Calculated properties

Crystal, Symmetry, Case, Functional, Result
Be₄O₃S, Amm2, +2% biaxial strain in the (001) plane, r2SCAN meta-GGA, distance from Be to its farthest first-shell neighbor 1.819 angstrom; strain perpendicular to the (001) plane -1.057 %
Be₂C₃, Pnnm, +1.2% uniaxial strain along [010], r2SCAN meta-GGA, distance from Be to its farthest first-shell neighbor 2.364 angstrom; strain averaged over the two transverse directions -0.245 %
Be₂CdSe₂Te₄Zn₃, C2, -2% uniaxial strain along [100], HSE06 hybrid DFT, distance from Be to its farthest first-shell neighbor 2.464 angstrom; strain averaged over the two transverse directions 0.693 %